First-principles data

Q: What does r²SCAN+rVV10 give for BiIn3S4 (#9)?
A: The shortest In–S bond length is 2.50 Å and the shortest Bi–S bond length is 2.62 Å.

Q: What does DFT (r2SCAN) give for Ag2ScAsSe4 (Imma) (remark: has imaginary modes; may be too low, without LO-TO splitting)?
A: The maximum phonon wavenumber is 256 cm⁻¹.